[AM05] magnesium zinc telluride (MgZnTe2) in P-4m2, (100) in-plane biaxial strain of +1%: energy relative to the unstrained cell = 1.561 meV/atom, mean in-plane stress, positive in tension = 0.717 GPa
[PET-OMAD-S (machine-learned potential)] IrAgCu3 intermetallic in Cm, (001) in-plane biaxial strain of +2.4%: energy relative to the unstrained cell = 15.62 meV/atom, mean in-plane stress, positive in tension = 7.503 GPa
[PBEsol] Ag2SiS3 in Cc, -2% uniaxial strain along [010]: energy relative to the unstrained cell = 1.670 meV/atom, uniaxial stress, positive in tension = -1.271 GPa
[r2SCAN] zincblende CdS in F-43m, +2.4% [111] uniaxial strain: energy relative to the unstrained cell = 3.139 meV/atom, uniaxial stress, positive in tension = 1.684 GPa
[r2SCAN] cubic perovskite MgRbCl3, (110) in-plane biaxial strain of -0.5%: energy relative to the unstrained cell = 0.284 meV/atom, mean in-plane stress, positive in tension = -0.369 GPa
[Tersoff (force field)] 4H-SiC in P6_3mc, (10-10) in-plane biaxial strain of -1%: energy relative to the unstrained cell = 3.707 meV/atom, mean in-plane stress, positive in tension = -5.993 GPa
[SevenNet-0+D3(BJ) (machine-learned potential)] YTeH in P-6m2, -2.4% uniaxial strain along [0001]: energy relative to the unstrained cell = 4.272 meV/atom, uniaxial stress, positive in tension = -3.030 GPa
[r²SCAN+D3(BJ)] Ga2InTe2Se in Cm, (001) in-plane biaxial strain of -1.5%: energy relative to the unstrained cell = 2.313 meV/atom, mean in-plane stress, positive in tension = -0.800 GPa
[PET-OMat-S (machine-learned potential)] B8 BaO, ε = +2.4% along [1-100], all other strain components zero: energy relative to the unstrained cell = 3.615 meV/atom, uniaxial stress, positive in tension = 2.252 GPa
[PET-OMat-S (machine-learned potential)] Ru5Ni intermetallic in P-6m2, +2.4% [1-100] uniaxial strain: energy relative to the unstrained cell = 9.308 meV/atom, uniaxial stress, positive in tension = 9.127 GPa
[r2SCAN] Sr6Ca2N4Se in R3m, +1.6% biaxial strain in the (0001) plane: energy relative to the unstrained cell = 3.199 meV/atom, mean in-plane stress, positive in tension = 1.165 GPa
[LDA] β-cristobalite SiO2 in I-42d, (001) in-plane biaxial strain of +1.6%: energy relative to the unstrained cell = 0.773 meV/atom, mean in-plane stress, positive in tension = 0.577 GPa